{"compound": "o-Hf0.5Zr0.5O2(100)/a-SiO2 heterostructure", "system": "added Cl atom (bonded to 1 Zr at 2.45 Å and 2 Hf at 2.52 to 2.84 Å; 0.6 Å into the orthorhombic Hf0.5Zr0.5O2 from the interface) at an O vacancy with added Cl (charge -1; 0.6 Å into the orthorhombic Hf0.5Zr0.5O2 from the interface) in a stack", "method": "DFT-HSE06", "remark": "one small model of the interface; the alloy is an ordered stand-in", "q_IAO(Cl) in the ground state [e]": -0.18}